Computed values

Formula & Space group & System & Functional & Remark & Result \\
\hline
Ga2 Mn1 O4 & I$\bar{4}$ & point defect V$_{\mathrm{Mn}}$ (q = 0), relative to the pure elements, supercell of 35 atoms & HSE & doubtful: it includes the strain energy of another functional's geometry & formation energy E$_f$ 5.46 eV \\
Ag3 La4 Pd1 & P4/mmm & - & HSE & - & density of states within about 0.4 eV of the Fermi energy 0.742 states/eV per atom \\
NiCuAl4 & P-3m1 & neutral Ni vacancy, 24-atom cell & r²SCAN & doubtful: the result may have an error that comes from the set-up or the analysis & average outward displacement of the defect's nearest neighbors -0.051 Å \\
C4 Nb1 Ta4 & I4/m & (0 0 1)-oriented surface, d$_{slab}$ = 6.7 Å & LDA & doubtful & density of states within about 0.2 eV of the Fermi energy 0.372 states/eV per atom \\